Calculated properties

## perrierite-type O22Si4Sr4Ti5 (#12)
r2SCAN results
E_form: -3.31 eV per atom

## N2SbTa (#166)
r2SCAN+rVV10 results
ρ_calc: 9.44 g/cm³
energy relative to competing phases: 241 meV atom⁻¹
E_coh per atom: 5.82 eV per atom
total DOS at the Fermi energy: 0.26 per eV per atom

## Cl2HgPtTe2 (#164)
r2SCAN+rVV10 results
cell volume per atom: 26.4 A^3/atom

## GePbSn2Te4(11-1) surface (#8)
r2SCAN+rVV10 results
specific surface energy: 0.38 J/m^2

## dipotassium ditungstate (K2W2O7) (#14)
r2SCANh results
total magnetic moment per atom: 0.00 μ_B/atom

## β-beryllium monoxide
r2SCAN results
ρ_calc: 2.92 g/cm³
E_coh per atom: 6.28 eV per atom
measured: density 2.69 g/cm³ (β, tetragonal, theoretical density, high-temperature phase); BeO (P63mc): cohesive energy 1172 kJ/mol (heats of formation)

## Pt3Cu2In3 (Cmcm), (010) surface
r2SCAN results
WF: 4.30 eV

## Pb2SeTe (#141)
r2SCAN+rVV10 results
cell volume per atom: 31.6 A^3/atom

## lanthanum carbide (LaC2) (#71), (011) facet
r2SCAN+rVV10 results
WF: 2.68 eV

## S2TeZn3 (#36)
DD-RSH-CAM with spin-orbit coupling results
calculated difference between the lowest direct and fundamental band gaps (E_dir − Eg) in DD-RSH-CAM: 0.00 eV

## K2Cu3(SeO3)4 (C2/m)
r2SCAN+U results
bulk modulus K: 55 GPa

## Ag2Ba3Dy2O5Te2 (#139)
r2SCAN+rVV10 results
bulk modulus K: 77 GPa